DFT results

orthorhombic CaPtZn₂Si [Imm2]
functional: r2SCAN meta-GGA
unscreened intraband plasma energy: 5.80 eV
minimum Drude plasma frequency over polarization directions: 5.38 eV
energy of the lowest plasmon mode: 14.32 eV
LSPR quality factor −ε′/ε″ (λ = 633 nm): 0.90
solar absorptivity of the opaque material: 33 %
daylight transmittance of a 10 nm film: 39 %